Simulation summary

Li2Pd5Sn in I4/mmm
functional: r²SCAN
g(EF): 0.32 per eV per atom